* TlVO2(TeO3) [Pna21]: r2SCAN mean atomic volume 15.6 Å^3/atom
* Cs$_4$NaGdO$_4$ [I222, no. 23]: r2SCAN mean atomic volume 24.8 Å^3/atom
* PTeI [P6$_3$mc, no. 186]: vdW-DF3-opt2 mean atomic volume 29.3 Å^3/atom
* NaBaRhSi [P4/nmm]: r2SCAN+rVV10 mean atomic volume 30.2 Å^3/atom